Computed values

r2SCAN meta-GGA predicts that Hf$_{2}$Ni$_{3}$Si$_{4}$ [Cmce] has a magnetization M of 0.00 μ_B/atom.

r2SCAN meta-GGA gives the SmRh$_{3}$Si$_{2}$ (20$\bar{2}$1) surface [P6/mmm] a vacuum work function of 4.18 eV.

HSE06, as a correction to r2SCAN+rVV10 predicts that the CuZn$_{2}$InSe$_{4}$ (110) surface [I$\bar{4}$2m] has a HSE06 ionization potential of 5.80 eV and a HSE06 electron affinity of the most stable surface of 4.32 eV.

r2SCAN meta-GGA gives Ag$_{3}$Cd [I4/mmm] a magnetization M of 0.00 μ_B/atom.

r2SCAN+rVV10 predicts that RuSi2 [Cmce] has a crystal density of 6.28 g/cm3, an energy above the lowest-energy combination of other phases of -46 meV per atom and an E$_{coh}$ per atom of 6.01 eV/atom.

r2SCAN meta-GGA predicts that Sc3AsN [Cmcm] has a computed energy gap of 0.00 eV.

HSE06 hybrid DFT predicts that a neutral O vacancy in Al2Si2O7 [C2/c] (O-rich) has a ΔE$_{f}$ of 5.82 eV.

RPBE gives the (111) surface of VNiB [Cmcm] a *CO adsorption energy ΔE from RPBE of -1.52 eV.